First-principles data

RuSn2 (I4/mcm), Be_Sn, 1 in 16 by GGA-PBEsol => density of states within about 0.4 eV of the Fermi energy 0.657 states/eV per atom
Sc6Zn5Si (Cmmm), neutral Sc_Zn (site 2 of 3), 36-atom cell, from the pure elements by BEEF-vdW (remark: doubtful: it includes the strain energy of another functional's geometry) => defect formation energy 1.62 eV
Y4S3O4 (Amm2), neutral V_Y (site 1 of 3), 33-atom cell, from the pure elements by BEEF-vdW (remark: doubtful: it includes the strain energy of another functional's geometry) => defect formation energy 11.53 eV
Y2Sb4O8BrCl (I4/mmm) by GGA-PBEsol => volume 15.5 Å³/atom
LaPd3Ni2 (P6/mmm) by vdW-DF-C09 => density of states within about 0.4 eV of the Fermi energy 1.136 states/eV per atom
KAgHfS3 (Cmcm) by r²SCAN => volume 22.8 Å³/atom
Cs4HClBr2 (P2/m), Te_Br (site 2 of 2), 1 in 8 by HSE => theoretical widest band gap in the vicinity of the Fermi level 3.038 eV, theoretical energy of the lowest unoccupied state relative to the highest occupied state 1.001 eV, total spin moment ms of the cell 1 Bohr magnetons
2H-WTe2 (P6_3/mmc), 2D slab, 3 layers by r²SCAN+rVV10 => energy of cleavage 0.38 J/m^2
SrCd6Zn3Ag (P-6m2) by GGA-PBEsol => density of states within about 0.4 eV of the Fermi energy 0.344 states/eV per atom, frequency of the highest optical mode at Γ in the computed cell 165.5 1/cm, enthalpy of mixing ΔH_mix from the P-6m2 end members SrCd6Zn4 and SrCd6Ag4 -0.958 meV atom⁻¹
CuClI (P-1) by SevenNet-0 (machine-learned potential) => volume 30.9 Å³/atom
Ba2Se3 (Cmc2_1), (010) surface, 17.6 Å film by DFT-LDA => conduction band minimum below the vacuum level 2.53 eV
ThCu2P2 (P-3m1), (11-20) surface, 5.9 Å film by r²SCAN => ionisation energy 3.73 eV
K2CdSbH (P2_1/m) by GGA-PBEsol (remark: without LO-TO splitting) => top zone-centre optical mode 1079 1/cm
Hf4SnC2Se (P-6m2), Br substituting for Se, 1 in 4 by r²SCAN => unit-cell edge length a 3.386 Å, c-axis length 13.45 Å, doped-site bond distance d_avg, averaged over the 6 nearest neighbours 2.819 Å, ΔV/V (per-atom volumes) 0.459 %
ScPdSi, slab model of the (11-20) surface, about 11 Å thick (on the ordered crystal's own axes), with Au for the outermost Pd by HSEsol => work function 4.59 eV
CsCl-type ScZn, (110) surface, 11.7 Å film by OFR2 => work function 3.88 eV
Hf3CSb (Cmcm), Cl_C, 1 in 6 by rMS-RPBEl (remark: doubtful: it includes the strain energy of another functional's geometry) => substitution energy 2.20 eV
Rb2MgFeH6 (P-3m1), (11-20) surface, 6.0 Å film by LAK => ionisation energy 2.50 eV
In2SeS (P2/m) by HSE (remark: doubtful: it includes the strain energy of another functional's geometry) => formation energy -0.59 eV/atom
ordered Mg3In0.5Al0.5 (P4/mmm), neutral V_In, 32-atom cell by HISS => density of states within about 0.4 eV of the Fermi energy 0.331 states/eV per atom
SnSi8C (Cm), neutral V_Si (site 1 of 8), 30-atom cell by HSE => density of states within about 0.4 eV of the Fermi energy 0.261 states/eV per atom
Au2Cu2SnBi (I4mm), Ni_Au (next to 1 Au, 4 Bi, 4 Cu and 1 Sn), 1 in 10 by GGA-PBEsol => substitution energy 0.13 eV
Mg2PbS3, (11-20) film, about 8 Å thick (on the ordered crystal's own axes), with Sn for the outermost Pb by HSE03 => theoretical energy gap 2.08 eV
ordered Ta0.5Nb0.5P (C2) by PET-MAD-S 1.6+D3(BJ) (machine-learned potential) => bulk modulus 172 GPa
FeCo3Pt (P2_1/m) by PBEsol+SOC => magnetization M 1.60 μB per atom
In4GaAsSb4 (R3m), neutral As_i, 30-atom cell, from the pure elements by PET-MAD-S 1.6 (machine-learned potential) => defect formation energy 2.09 eV
InGa6AsSb6 (Cm), neutral V_Ga (site 2 of 6), 42-atom cell, from the pure elements by GGA-PBEsol (remark: doubtful) => defect formation energy 2.31 eV
YMn4Si2 (Cmmm), (100) surface, 9.6 Å film by DFT-LDA => work function 4.68 eV
Na2NiSe2 (Cmc2_1) by MACE-MPA-0 (machine-learned potential) => bulk modulus 32 GPa
Na2ZnO2 (P21/c), neutral Na vacancy (site 2 of 2), 40-atom cell by r²SCAN => mean radial displacement of the defect's first coordination shell (positive outward) 0.149 Å, maximum host-atom displacement 0.426 Å
CuMnSeTe (Cm), neutral Se_Te, 32-atom cell by HISS => total spin moment ms of the cell 0.556 Bohr magnetons, maximum site-projected spin moment 4.442 Bohr magnetons
Sc2LiAl2 (P4/mbm) by HSE => formation energy -0.28 eV/atom